DFT results

AM05 run on Fe2S3N [C2/m], C2/m chemical order, 50% hetero-pairs finished: electronic density of states near the Fermi level (within about 0.4 eV) = 0.442 states/eV per atom
DFT-PBEsol run on Sb2CrO2S3 [I4/mmm], no spin finished: electronic density of states near the Fermi level (within about 0.4 eV) = 0.822 states/eV per atom, E − E(FM start) = 735.1 meV per Cr atom